crystal & case & theory & remark & result \\
\hline
Mo on Ni's site in amorphous Ni55W45 & mean over sites & PBEsol on r2SCAN geometries & the same calculation in r2SCAN missed its lab check; a learned potential made the glass; only 1 site gave a value; sites were chosen for an easy hop of the host's atom & vacancy-assisted diffusion activation energy measured from the Ni self-diffusion value (difference of migration barriers, less the binding to the vacancy) -0.24 eV \\
non-crystalline Ga-Zn oxide of metal composition Ga:Zn = 2:1 & Zn atom (bonded to 4 O; to 5 O without the defect; 2.49 Å from the defect) at an O vacancy holding two H (charge 0; as two H on metals; the missing O was bonded to 3 Ga; nearest metals Ga at 1.6 Å, Ga at 2.2 Å, Ga at 3.1 Å, Zn at 3.2 Å and Ga at 3.3 Å) & r²SCAN & not checked against measurements; a learned potential made the glass; with the core hole its sign may differ & initial-state Zn 1s core-level shift (CLS) from the mean Zn binding energy in the defect-free film 0.20 eV; initial-state chemical shift of the Zn 1s XPS binding energy from the same atom's defect-free value 0.36 eV \\
free pair of neutral zinc and barium atoms & different orbitals for different spins, lowest state found & scalar-relativistic r2SCAN & - & spin-squared expectation value ⟨S²⟩ at 0.3 Å 1.00; spin-squared expectation value ⟨S²⟩ at 0.35 Å 1.00; spin-squared expectation value ⟨S²⟩ at 0.4 Å 1.00; spin-squared expectation value ⟨S²⟩ at 0.45 Å 6.00; spin-squared expectation value ⟨S²⟩ at 0.5 Å 6.01; spin-squared expectation value ⟨S²⟩ at 0.6 Å 6.00 \\
(100)-oriented freestanding β-Ga2O3 (C2/m) film 6 cation layers thick & indexed on a 12.2 × 3.0 × 5.8 Å cell, 2×1 cell, with 1 × (O added as a peroxide) on each face per 35 Å² cell & r2SCAN+rVV10 & not checked against measurements & mean bond length in cation plane 1 from each surface, averaged over both sides 1.899 Å; mean bond length in cation plane 2 from each surface, averaged over both sides 1.929 Å; mean bond length in cation plane 3 from each surface, averaged over both sides 1.931 Å \\
a-Al2O3 with F coverage of 7.2 nm⁻² & surface Al atom (bonded to F and 3 O; 1.6 Å below the adsorbate-free surface's top heavy atom) beside intact adsorbed HBr, surface coverage 0.90 nm⁻² & HSE06 ΔSCF on r2SCAN+rVV10 geometries & its lab check passed, but had no case like this; one small patch, and a learned potential made the glass; the surface is metastable, as it has a lower form; a bond of the surface opens & Al 2p3/2 relative binding energy (substrate line set to zero) -0.16 eV \\
isolated slab with 3 metal-atom layers built from bulk ferroelectric Pca21 Hf0.5Zr0.5O2 in the (010) orientation & polar axis along c, alternating Hf and Zr planes, clean surfaces & r2SCAN+rVV10 & the same calculation in HSE06 missed its lab check; it may have no barrier to the lower form; only metastable; the k-mesh can miss a band edge & ionization energy from the bulk VBM at the surface with the higher vacuum level 7.90 eV; ionisation energy I from bulk Ev at the face with lower E_vac 7.76 eV \\
B2H6 adsorbate on a fluorinated wurtzite-type ZnO(10-10) slab, 11.9 F atoms/nm² & coverage 0.75 per nm², reacted: 1 of its B on 1 O, 1 of its H on 1 Zn, rearranged, and in the adsorbate 1 B-H bond opened, and in the surface 1 Zn-O bond opened and 1 Zn-O bond formed & ωB97M-V//r2SCAN+rVV10 & not checked against measurements; the surface is metastable, as it has a lower form; other products may be lower & reactive adsorption energy from the gas (negative if exothermic) -0.40 eV \\
diamond cubic Si & interstitial vanadium, charge 0, spin 5/2, about Td symmetry, nucleus: V with 10 Si at 2.49 to 2.73 Å, part of the defect and with the most spin & HSE06 & transition-metal guests' couplings missed their lab check; the ground state is unsure; the orbital term is left out, and may be large & ⁵¹V isotropic HFCC -46.5 MHz; A_dip(⁵¹V) (A∥ = A_iso + 2A_dip) 0.00 MHz \\